* cubic yttria, iron dopant on an yttrium site (FeY), on the 8a site with 6 O neighbours at a mean 2.28 Å: DFT (r2SCAN) closest iron–oxygen distance, charge state +1 1.92 Å, off-center distance of the Fe dopant, charge state +1 0.00 Å, closest iron–oxygen distance, charge state 0 2.13 Å, off-center distance of the Fe dopant, charge state 0 0.00 Å, closest iron–oxygen distance, charge state -2 1.96 Å, off-center distance of the Fe dopant, charge state -2 1.01 Å
* monoclinic HfO2 (space group P21/c), Fe on Hf's site: DD-RSH-CAM (remark: this charge state isn't settled) closest iron–oxygen distance, charge state -1 1.95 Å, off-center distance of the Fe dopant, charge state -1 0.12 Å, closest iron–oxygen distance, charge state -2 2.08 Å, off-center distance of the Fe dopant, charge state -2 0.08 Å
* ferroelectric lithium niobate, iron dopant on a lithium site (FeLi): hybrid DFT (HSE06) (remark: this charge state isn't settled) closest iron–oxygen distance, charge state -3 2.04 Å, off-center distance of the Fe dopant, charge state -3 0.13 Å
* LiNbO3-type lithium tantalate, iron at an interstitial site (Fe(i)): DD-RSH-CAM (remark: the guest may have taken a host atom's site) closest iron–oxygen distance, charge state +5 1.88 Å, closest iron–oxygen distance, charge state +3 1.96 Å, closest iron–oxygen distance, charge state +2 2.07 Å, closest iron–oxygen distance, charge state +1 2.01 Å